First-principles data

Calculations on iridium monosilicide (Pnma) (off-stoichiometric, +0.2 at.% Ir) with PBEsol + dilute-defect thermodynamics (remark: the same calculation in r2SCAN missed its lab check on diffusion in compounds; the perfect crystal would probably distort at 0 K; a lower path may exist; the crystal distorts easily, so it may depend on the cell; may not be converged with the cell's size) yield an apparent activation energy for diffusion parallel to c by the Ir vacancy mechanism at 300 °C, formation and migration energies combined of 5.77 eV, an apparent activation energy for diffusion parallel to c by the Si vacancy mechanism at 300 °C, formation and migration energies combined of 2.69 eV, a total effective activation energy Q_c for diffusion parallel to the c axis by the Ir antisite/vacancy defect pair at 300 °C, sum of formation and migration terms of 2.27 eV, a total effective activation energy Q_c for diffusion parallel to the c axis by the Si antisite/vacancy defect pair at 300 °C, sum of formation and migration terms of 10.75 eV, an effective E_a of diffusion by the divacancy mechanism at 300 °C, c direction, sum of formation and migration energies of 5.17 eV and an effective activation energy of Ir interstitial diffusion along the c axis at 300 °C (formation + migration) of 3.08 eV.